Relaxed structures from a DFT study of an adlayer of NH on Al-terminated Ni2Al3(10-11)

They can include metastable forms and reference structures, such as a clean host or a free molecule. Learned potentials proposed many of the starting structures, and made any amorphous part.

A slab (Al60H15N15Ni30), relaxed in rev-vdW-DF2 with the first 50 atoms held:
120
Lattice="11.7163 0 0 -5.5533 10.3166 0 0 0 25" pbc="T T F"
Al 5.361 1.13 6
Al 1.908 3.193 6
Al -1.546 5.256 6
Al 6.716 7.32 6
Al 3.262 9.383 6
Al 2.685 0.572 6.107
Al 8.154 1.882 6.054
Al -0.769 2.635 6.107
Al 4.7 3.946 6.054
Al 7.493 4.698 6.107
Al 1.246 6.009 6.054
Al 4.039 6.762 6.107
Al -2.208 8.072 6.054
Al 0.585 8.825 6.107
Al 6.055 10.136 6.054
Ni 9.837 0.777 7.418
Ni 6.383 2.841 7.418
Ni 2.929 4.904 7.418
Ni -0.524 6.967 7.418
Ni -3.978 9.031 7.418
Ni 7.162 0.221 7.528
Ni 3.708 2.284 7.528
Ni 0.254 4.348 7.528
Ni -3.2 6.411 7.528
Ni 5.063 8.474 7.528
Al 2.598 0.427 8.839
Al -0.856 2.49 8.839
Al 7.407 4.553 8.839
Al 3.953 6.617 8.839
Al 0.499 8.68 8.839
Al 5.391 1.179 8.892
Al 8.184 1.932 8.946
Al 1.937 3.243 8.892
Al 4.73 3.995 8.946
Al -1.517 5.306 8.892
Al 1.276 6.059 8.946
Al 6.746 7.369 8.892
Al -2.178 8.122 8.946
Al 3.292 9.433 8.892
Al 6.085 10.185 8.946
Ni 7.074 0.074 10.257
Ni 3.62 2.138 10.257
Ni 0.166 4.201 10.257
Ni -3.287 6.264 10.257
Ni 4.975 8.328 10.257
Ni 0.945 1.582 10.366
Ni 9.207 3.645 10.366
Ni 5.753 5.708 10.366
Ni 2.299 7.771 10.366
Ni -1.155 9.835 10.366
Al -2.296 7.924 11.624
Al 2.637 0.523 11.727
Al 8.16 1.738 11.686
Al 4.57 3.882 11.686
Al 7.455 4.633 11.672
Al -1.465 5.334 11.743
Al 1.193 5.929 11.724
Al 6.746 7.428 11.744
Al 0.566 8.76 11.726
Al 6.01 10.05 11.724
Al 5.366 1.137 11.822
Al -0.826 2.558 11.787
Al 1.958 3.311 11.772
Al 3.999 6.676 11.788
Al 3.342 9.484 11.772
Ni 6.407 2.881 12.838
Ni -1.325 9.549 12.994
Ni -0.497 7.106 13.05
Ni -3.869 9.12 13.051
Ni 9.947 0.919 13.22
Ni 0.896 1.401 13.167
Ni 9.054 3.461 13.15
Ni 3.002 5.067 13.219
Ni 5.664 5.486 13.15
Ni 2.163 7.644 13.167
Al -1.957 5.516 14.31
Al 7.138 7.08 14.312
Al 7.28 4.343 14.412
Al 1.987 3.286 14.508
Al 3.306 9.498 14.508
Al 2.917 0.567 14.645
Al 5.499 1.357 14.59
Al 0.472 9.026 14.644
Al 8.15 1.933 14.915
Al 4.745 3.965 14.915
N 10.379 0.049 15.044
N 0.581 2.225 15.001
N 2.033 5.035 15.044
Al 0.515 6.08 15.028
N 3.037 7.757 15.002
Al 6.464 9.524 15.028
N 7.317 0.155 15.139
N 3.575 2.39 15.139
Al -1.107 3.018 15.148
Al 4.536 6.646 15.149
Al -1.99 8.436 15.213
N -2.966 6.801 15.304
N 6.417 2.897 15.546
N -0.91 10.244 15.546
N -0.794 4.823 15.626
N 5.977 7.775 15.628
H 10.162 0.683 15.841
H 0.765 1.594 15.791
H 2.691 5.143 15.844
H 2.394 7.62 15.792
N -0.047 7.697 15.904
N -3.563 9.797 15.904
H 7.277 0.107 16.174
H 3.552 2.333 16.175
N 9.335 2.294 16.277
N 4.5 5.18 16.279
H -3.167 6.463 16.256
H 4.713 0.043 16.581
H 6.426 2.91 16.583
H -1.093 5.015 16.59
H 6.285 7.605 16.592
H 0.08 7.861 16.916
H -3.477 9.986 16.916
H 9.097 2.696 17.185
H 4.977 5.162 17.181

A slab (Al60H15N15Ni30), relaxed in rev-vdW-DF2 with the first 50 atoms held:
120
Lattice="11.7163 0 0 -5.5533 10.3166 0 0 0 25" pbc="T T F"
Al 5.361 1.13 6
Al 1.908 3.193 6
Al -1.546 5.256 6
Al 6.716 7.32 6
Al 3.262 9.383 6
Al 2.685 0.572 6.107
Al 8.154 1.882 6.054
Al -0.769 2.635 6.107
Al 4.7 3.946 6.054
Al 7.493 4.698 6.107
Al 1.246 6.009 6.054
Al 4.039 6.762 6.107
Al -2.208 8.072 6.054
Al 0.585 8.825 6.107
Al 6.055 10.136 6.054
Ni 9.837 0.777 7.418
Ni 6.383 2.841 7.418
Ni 2.929 4.904 7.418
Ni -0.524 6.967 7.418
Ni -3.978 9.031 7.418
Ni 7.162 0.221 7.528
Ni 3.708 2.284 7.528
Ni 0.254 4.348 7.528
Ni -3.2 6.411 7.528
Ni 5.063 8.474 7.528
Al 2.598 0.427 8.839
Al -0.856 2.49 8.839
Al 7.407 4.553 8.839
Al 3.953 6.617 8.839
Al 0.499 8.68 8.839
Al 5.391 1.179 8.892
Al 8.184 1.932 8.946
Al 1.937 3.243 8.892
Al 4.73 3.995 8.946
Al -1.517 5.306 8.892
Al 1.276 6.059 8.946
Al 6.746 7.369 8.892
Al -2.178 8.122 8.946
Al 3.292 9.433 8.892
Al 6.085 10.185 8.946
Ni 7.074 0.074 10.257
Ni 3.62 2.138 10.257
Ni 0.166 4.201 10.257
Ni -3.287 6.264 10.257
Ni 4.975 8.328 10.257
Ni 0.945 1.582 10.366
Ni 9.207 3.645 10.366
Ni 5.753 5.708 10.366
Ni 2.299 7.771 10.366
Ni -1.155 9.835 10.366
Al 2.582 0.409 11.691
Al 8.032 1.786 11.669
Al -0.806 2.471 11.701
Al 1.953 3.336 11.716
Al 4.572 3.866 11.678
Al 7.535 4.681 11.733
Al 1.159 5.905 11.749
Al 0.466 8.697 11.723
Al 3.316 9.498 11.734
Al 5.979 10.042 11.664
Al 3.998 6.692 11.755
Al 6.728 7.42 11.814
Al -2.324 7.927 11.764
Al 5.384 1.225 11.888
Al -1.461 5.319 11.887
Ni 0.936 1.436 12.988
Ni 6.448 3.065 12.996
Ni 9.176 3.376 13.008
Ni 5.707 5.49 12.983
Ni 2.16 7.657 13.041
Ni -1.302 9.704 12.954
Ni 9.854 0.868 13.161
Ni 2.99 5.098 13.21
Ni -4.029 9.088 13.301
Ni -0.422 6.896 13.39
Al 2.411 3.078 14.256
Al 5.757 9.743 14.432
Al 6.926 6.962 14.546
Al 3.195 9.415 14.488
Al 7.915 4.388 14.64
Al 0.254 9.056 14.633
Al -0.464 2.469 14.719
Al 4.228 6.693 14.686
Al 4.386 0.976 14.842
Al 7.212 1.72 14.838
N 1.862 8.264 14.902
Al -2.452 8.768 14.916
N 8.842 0.87 14.985
N -1.888 3.769 14.98
Al 1.612 0.625 15.077
Al 5.373 4.072 15.053
Al 1.006 5.382 15.164
N 3.98 2.788 15.348
Al -1.515 5.736 15.283
N 2.812 5.659 15.289
N -0.973 7.792 15.308
N 4.645 8.477 15.251
N 1.002 3.473 15.421
N 8.361 6.069 15.445
N 6.019 0.416 15.537
H 2.026 7.579 15.646
N 5.6 5.891 15.726
N -0.093 0.817 15.814
H 9.418 0.983 15.825
H 9.401 3.317 15.814
N 6.966 3.298 15.874
N 3.092 0.065 16.011
H 3.166 4.983 15.977
H -0.602 7.429 16.218
H 3.689 2.696 16.334
H 4.7 8.51 16.277
H 1.076 3.373 16.441
H 8.066 5.997 16.429
H 6.173 0.347 16.553
N -0.186 5.734 16.577
H 5.587 6.069 16.748
H -0.277 0.675 16.816
H 7.098 3.37 16.894
H 3.206 0.13 17.027
H -0.138 4.953 17.239

A slab (Al60H16N16Ni30), relaxed in rev-vdW-DF2 with the first 50 atoms held:
122
Lattice="11.7163 0 0 -5.5533 10.3166 0 0 0 25" pbc="T T F"
Al 5.361 1.13 6
Al 1.908 3.193 6
Al -1.546 5.256 6
Al 6.716 7.32 6
Al 3.262 9.383 6
Al 2.685 0.572 6.107
Al 8.154 1.882 6.054
Al -0.769 2.635 6.107
Al 4.7 3.946 6.054
Al 7.493 4.698 6.107
Al 1.246 6.009 6.054
Al 4.039 6.762 6.107
Al -2.208 8.072 6.054
Al 0.585 8.825 6.107
Al 6.055 10.136 6.054
Ni 9.837 0.777 7.418
Ni 6.383 2.841 7.418
Ni 2.929 4.904 7.418
Ni -0.524 6.967 7.418
Ni -3.978 9.031 7.418
Ni 7.162 0.221 7.528
Ni 3.708 2.284 7.528
Ni 0.254 4.348 7.528
Ni -3.2 6.411 7.528
Ni 5.063 8.474 7.528
Al 2.598 0.427 8.839
Al -0.856 2.49 8.839
Al 7.407 4.553 8.839
Al 3.953 6.617 8.839
Al 0.499 8.68 8.839
Al 5.391 1.179 8.892
Al 8.184 1.932 8.946
Al 1.937 3.243 8.892
Al 4.73 3.995 8.946
Al -1.517 5.306 8.892
Al 1.276 6.059 8.946
Al 6.746 7.369 8.892
Al -2.178 8.122 8.946
Al 3.292 9.433 8.892
Al 6.085 10.185 8.946
Ni 7.074 0.074 10.257
Ni 3.62 2.138 10.257
Ni 0.166 4.201 10.257
Ni -3.287 6.264 10.257
Ni 4.975 8.328 10.257
Ni 0.945 1.582 10.366
Ni 9.207 3.645 10.366
Ni 5.753 5.708 10.366
Ni 2.299 7.771 10.366
Ni -1.155 9.835 10.366
Al 2.642 0.471 11.635
Al 5.938 10.045 11.639
Al 8.092 1.807 11.682
Al -0.762 2.51 11.743
Al 4.61 3.853 11.691
Al 1.169 5.865 11.736
Al 3.949 6.645 11.719
Al -2.286 7.933 11.68
Al 0.465 8.737 11.686
Al 5.429 1.253 11.785
Al 1.936 3.28 11.8
Al 7.515 4.676 11.81
Al -1.468 5.338 11.81
Al 6.71 7.36 11.843
Al 3.277 9.479 11.813
Ni 0.993 1.273 13.043
Ni 5.614 5.54 13.049
Ni 2.122 7.63 13.019
Ni -3.968 9.102 12.951
Ni 9.88 0.908 13.103
Ni 6.517 3.048 13.129
Ni 9.211 3.402 13.116
Ni -1.395 9.729 13.099
Ni 2.973 4.997 13.191
Ni -0.482 7.045 13.152
Al 2.791 2.833 14.276
Al 0.562 8.903 14.414
Al 5.211 1.266 14.467
Al 5.689 9.996 14.546
Al -2.43 7.558 14.557
Al 3.125 9.412 14.573
Al 8.028 1.773 14.724
Al 3.675 6.83 14.653
Al 6.486 7.192 14.743
N -1.21 3.377 14.758
Al -0.881 5.223 14.803
Al 0.265 2.276 15.04
Al 7.731 4.544 15.02
Al -3.522 10.234 15.014
N 3.853 0.115 15.089
N 6.757 0.288 15.085
N 2.144 7.976 15.124
N 4.912 8.296 15.121
N 9.509 0.596 15.169
Al 4.9 4.62 15.185
N -0.713 7.847 15.158
N 4.503 2.792 15.296
N -2.609 5.802 15.27
N -3.86 8.355 15.503
H 9.857 3.288 15.569
Al 1.933 4.941 15.626
H -1.338 9.707 15.73
H -0.329 7.154 15.848
N 0.488 0.582 15.936
N 1.735 3.107 15.867
N 6.381 5.615 15.857
H 1.667 7.445 15.871
H 6.793 0.2 16.117
H 9.84 0.967 16.065
N 7.902 3.017 16.051
H 4.242 2.481 16.246
N 0.338 5.612 16.184
N 3.581 5.643 16.159
H 4.853 8.387 16.152
H -2.669 5.991 16.285
H -3.813 8.223 16.531
H 2.031 2.623 16.718
H 0.3 0.391 16.93
H 7.4 2.903 16.934
H 6.516 5.709 16.878
H 0.074 5.09 17.031
H 3.793 5.977 17.108
